| Formula | Symmetry | System | Theory | Remark | Result |
|---|---|---|---|---|---|
| the gas-phase oxidative addition Rh(C2H4)Cp + CH4 → RhH(C2H4)(CH3)Cp | - | - | PBE0-D3(BJ)//ωB97X-D3(BJ) | the same calculation in ωB97M-V missed its lab check on transition metals' reaction enthalpies | reaction enthalpy at 298 K -30.8 kJ/mol |
| MoP | P-6m2 | free-standing 0.8 nm thick (0001) film, 5 atomic layers, both faces Mo-terminated, with 5.5 Cl atoms/nm² adsorbed in an ordered layer on the top face | PBEsol on rescaled r²SCAN geometries | this method missed its lab check on elements' work functions | work function (mean of the top and bottom faces) 4.27 eV |
| Mg3Pd | P63/mmc | r2SCAN structure | HSE06 + Boltzmann transport with a constant mean free path | the same calculation in r2SCAN missed its lab check; a component's sign depends on the scattering that is assumed | ordinary weak-field Hall coefficient at 295 K (negative if electron-like) (field along a) -0.226 ×10⁻¹⁰ m³/C; ordinary weak-field Hall coefficient at 295 K (negative if electron-like) (field along c) 0.595 ×10⁻¹⁰ m³/C; ordinary weak-field Hall coefficient at 295 K (negative if electron-like) (averaged over directions) 0.047 ×10⁻¹⁰ m³/C |
| hydroxylated (101) face of α-cristobalite SiO2 with 4.9 OH nm⁻² present as single silanols | - | band of the umbrella of CH3 bonded to Ga (2 modes per cell) at the reacting site after the step O-H* + GaMe3 → O-GaMe2* + CH4, 1.6 nm² surface cell | PBEsol | not checked against measurements; the product may have lower forms | infrared intensity (per cell, field normal to the surface) 5.0 km/mol |
| interstitial H near the interface of Si3N4 on Si(001) | - | 2.1 Å into the Si from interface 1, bonded to 1 Si at charge +1, bonded to 1 Si at charge -1 | TASK | one site in one model; its depth differs with its charge; the same calculation in HSE06 missed its lab check | transition level above valence band of Si (+1/0) 0.26 eV |
| clean, 2×1-reconstructed (001) face of silicon | - | band of the symmetric Si-H stretch of SiH2 bonded to C and Ge (one mode per cell) at the reacting site after the step SiH3CH3(g) → SiH2CH3* + H* (at neighbouring atoms of two dimers in one row (bare Ge and bare Ge)), 2.4 nm² surface cell | rev-vdW-DF2 | not checked against measurements; the product may have lower forms | infrared intensity (per cell, field normal to the surface) 27 km/mol |
| amorphous multicomponent oxide with In, Ga and Zn cations in a mole ratio of 10:1:1 | - | In atom (bonded to 6 O; to 5 O without the defect; 4.00 Å from the defect) at an O vacancy holding one H (charge -1; as H on metal; the missing O was bonded to 3 In; nearest metals In at 2.1 Å, In at 2.2 Å, In at 2.3 Å, In at 2.6 Å and In at 3.6 Å) | LAK on r²SCAN geometries | such values missed their lab check, which had only other elements; a learned potential made the glass; it may ionize in a larger cell; metals trap two of the electrons, and in HSE06 such forms are almost never as stable as charge +1 | quadrupole coupling C_Q of ¹¹⁵In 234 MHz |
| α-Al2O3 (0001) (hydroxylated, bridging OH: 15.3 nm⁻²) | - | surface Al atom (bonded to 5 O, and to O of the adsorbate; 0.9 Å below the adsorbate-free surface's top heavy atom) beside the adsorbed product of the step OH* + MeSO3H → O3SMe* + H2O, adsorbed at an areal density of 0.73/nm² | r²SCAN+rVV10 | the product may have lower forms | shortest bond length Al-O 1.80 Å; longest bond length Al-O 1.92 Å; bond length Al-O (to the adsorbate) 1.94 Å |